Computed values

Pd$_3$PbH (space group #221); r2SCAN+rVV10; calculated band gap 0.0 eV
CrVO4-type AlPO$_4$; HSE06; calculated band gap 7.3 eV; vs observed: AlPO4 (phase not stated): optical gap 8.1 eV
Cs$_2$CaF$_4$ (space group #139); HSE06; calculated band gap 8.3 eV
Rb$_2$LiAlCl$_6$ (space group #225); HSE06; calculated band gap 5.5 eV